compound  space group  system  functional  result  experiment
ZnSnSb₂ (zinc tin antimonide)  I-42d  (110) in-plane biaxial strain of -1%  HSEsol+SOC  computed min. direct gap 0.385 eV; ΔE vs. the undeformed cell 2.067 meV/atom; mean in-plane stress σ_∥ (positive = tensile) -1.084 GPa  unstrained ZnSnSb2 (chalcopyrite, I-42d): band gap 0.4 eV (298 K)
SnNb₂O₆ (tin niobate)  C2/c  -  HSE06 hybrid DFT  computed min. direct gap 2.649 eV  -
AlB₂N₂As  Fmm2  -  r²SCAN+rVV10  computed min. direct gap 1.537 eV  -
GeI₃  R-3  -  optPBE-vdW  computed min. direct gap 1.641 eV  -
Kr (krypton)  Fm-3m  at 4.5 GPa  optB86b-vdW  computed min. direct gap 7.563 eV  Kr (solid, Fm-3m) at ambient pressure: band gap 11.6 eV (single crystal)
La₂YScO₆  P2₁/c  (001) in-plane biaxial strain of -0.8%  HSE06 hybrid DFT  computed min. direct gap 6.248 eV; ΔE vs. the undeformed cell 1.747 meV/atom; mean in-plane stress σ_∥ (positive = tensile) -2.289 GPa  -
Sr₃ZrTi₂O₉  P-3m1  -  evGW0@r²SCAN  computed min. direct gap 4.557 eV  -
Sc₂MoO₆  I-42m  keeping the Lu₂MoO₆ lattice  r2SCAN meta-GGA  computed min. direct gap 3.557 eV  -